Calculated properties

## Rh3Mn2Ge in P6_3/mmc, No. 194
HSE results
remark: not the ground state
net magnetization: 1.51 μ_B/atom

## ZnFe4Ti in F-43m, No. 216, +1.6% (110) biaxial strain
mBEEF results
remark: doubtful
net magnetization: 1.09 μ_B/atom

## Ni5PdPtCo in P4/mmm, No. 123, uniaxial [110] strain of -0.5%
r²SCAN results
net magnetization: 0.77 μ_B/atom

## MnZn in P4/mmm, on the lattice of MnAl
HSE results
net magnetization: 2.03 μ_B/atom